Computed values

Q: What does transition-state theory on r2SCAN+rVV10 give for the reaction In-O + H2S → In-SH + H-O of one molecule with one In-O bond in amorphous InGaZnO4 (at one 2.19 Å bond picked as typical, with the attacked In bonded to 6 O, and the leaving O to 4 In at angles of 108°, 112° and 139° to the bond) (remark: not checked against measurements; a learned potential made the glass; other bonds change too; the attacked bond doesn't fully break; no tunnelling or back reaction)?
A: The log10 prefactor (s⁻¹, incl. ZPE term, 25 °C) is 13.4, the log10 prefactor (s⁻¹, incl. ZPE term, 400 °C) is 13.3 and the log10 prefactor (s⁻¹, incl. ZPE term, 900 °C) is 13.3.

Q: What does transition-state theory on r2SCAN+rVV10 give for the reaction Ge-Se + H2 → Ge-H + H-Se of one molecule with one Ge-Se bond in amorphous GeSe (at one 2.53 Å bond picked for a low transition state, with the attacked Ge bonded to 2 Se and 1 Ge, and the leaving Se to 2 Ge at an angle of 99° to the bond) (remark: not checked against measurements; a learned potential made the glass; the highest of 2 saddles; a higher saddle may lie on the way; no tunnelling or back reaction)?
A: The log10 prefactor (s⁻¹, incl. ZPE term, 25 °C) is 12.5, the common logarithm of the rate constant in s⁻¹ at T = 400 °C, given a molecule neighboring the bond is 5.6, the log10 of the number of reactions per bond per second at 400 °C when equilibrated with the gas at 1 bar is -0.2, the log10 prefactor (s⁻¹, incl. ZPE term, 400 °C) is 11.8, the common logarithm of the rate constant in s⁻¹ at T = 900 °C, given a molecule neighboring the bond is 7.9 and the log10 of the number of reactions per bond per second at 900 °C when equilibrated with the gas at 1 bar is 2.6.

Task: estimate the transition-state theory on r2SCAN+rVV10 result for the reaction Si-O + H2 → Si-H + H-O of one molecule with one Si-O bond in SiOₓ (amorphous, x = 1.75, cell formula Si40O70) (attack on Si bonded to 4 O, cleaving one typical 1.61 Å bond to O that bridges 2 Si at 123°) (remark: not checked against measurements; the glass is a bond-switching model; the highest of 2 saddles; no tunnelling or back reaction).
Answer: log10 prefactor (s⁻¹, incl. ZPE term, 900 °C) 9.4

Q: What does transition-state theory on r2SCAN+rVV10 give for the reaction Si-O + H2S → Si-SH + H-O of one molecule with one Si-O bond in borophosphosilicate glass with three B and two P to 14 Si (modelled as Si28B6P4O75) (at one 1.62 Å bond picked for a low transition state, with the attacked Si bonded to 4 O, and the leaving O to 2 Si at an angle of 144° to the bond) (remark: not checked against measurements; the glass is a bond-switching model; no tunnelling or back reaction)?
A: The log10 prefactor (s⁻¹, incl. ZPE term, 900 °C) is 12.3.